Ni (space group Im-3m, #229) | DFT (PBE) | magnetic moment: 0.6 μB per atom [experiment: Ni (bcc, Im-3m): saturation moment per atom 0.52 μB (film under 3.5 nm thick on GaAs(001))]
BaLaFe2O6 (space group R32, #155) | HSE06 hybrid DFT | magnetic moment: 0.9 μB per atom
K4Pd3CoF12 (space group P-1, #2) | r2SCAN meta-GGA | magnetic moment: 0.0 μB per atom
α-BiFeO3, under 3 GPa pressure | DFT (PBEsol) | magnetic moment: 0.0 μB per atom [experiment: BiFeO3 (perovskite): saturation moment per atom 0.01 μB (in a saturating field, 5 K, weak ferromagnetism of canted antiferromagnet, epitaxial film, SQUID magnetometry)]
Co4V4Ge7 (space group I4/mmm, #139) | DFT (PBE) | magnetic moment: 0.0 μB per atom
NiSnO2Cl2, two-dimensional (2D) nanosheet | rSCAN | magnetic moment: 0.3 μB per atom
CdFe2O4 (space group I4_1/amd, #141), [110]–[001] shear strain: +3% | r2SCAN meta-GGA | magnetic moment: 0.0 μB per atom
Heusler Ru2FeSi | DFT (PBE) | magnetic moment: 1.0 μB per atom